{"formula": "fluorinated monoclinic HfO2(-111), with 18.3 F per nm², after adding 3.1 HF per nm²", "case": "one impact of a neutral 25 eV Ar atom, θi = 0°, b = 1.60 Å from F at −2.5 Å and 0.76 Å from F at −3.6 Å relative to the top, T_slab = 0 K", "xc": "r2SCAN molecular dynamics", "remark": "not checked against measurements; one trajectory, not a mean", "θf (scattered Ar, from normal) [degrees]": 21, "scattering angle of reflected Ar relative to the incident direction [degrees]": 159}